Calculated properties

1. NiB4O7 (space group Cmcm): r2SCAN+DMFT at 600 K with no U on the anions solar absorptance of a 200 nm film by DMFT 0.0 %, absorption coefficient at 633 nm by DMFT 0.0 per μm, reflectance at 633 nm by DMFT 8 %, gap of the paramagnet in DMFT's optics 5.3 eV